{"formula": "bilayer of α-In2Se3-type Ga2Se3 (fourfold side down) sliding from AbBcA BcCaB to AbBcA CaAbC stacking", "case": "bottom-up stacking notation, uppercase anions", "xc": "r2SCAN+rVV10", "remark": "not checked against measurements; rough, as the fitted sliding curve is poor; the shear stress is rough", "peak interlayer shear stress (out of AbBcA BcCaB stacking) [MPa]": 323}